Calculated properties

monoclinic CuVF5 in C2/c, no. 15, temperature: 300 by DFT-r2SCAN -> r2SCAN BTE 4ph share of heat-carrying phonon scattering at T = 300 K 21.3 %, mean free path above which phonons carry half of the heat at 300 K (Boltzmann transport, r²SCAN) 4.9 nm